DFT results

crystal & case & theory & upward displacement of the Mo atom at 8.64 fs [Å] & upward displacement of the Mo atom at 18.78 fs [Å] & upward displacement of the Mo atom at 28.39 fs [Å] & upward displacement of the Mo atom at 40.42 fs [Å] & upward displacement of the Mo atom at 53.16 fs [Å] & upward displacement of the Mo atom at 64.91 fs [Å] \\
\hline
monolayer of MoS$_{2}$ with S replaced by O at 2.9 per nm² & recoil ejection of Mo from the surface, kick along the outward normal to the Mo atom, which has 4 Mo-S and 2 Mo-O bonds to the surface and lies 1.66 Å below the highest atom, 1.40 nm² cell at 0 K, one trajectory after a recoil of 19.8 eV & r2SCAN molecular dynamics & 0.53 & 1.06 & 1.50 & 2.04 & 2.57 & 3.00 \\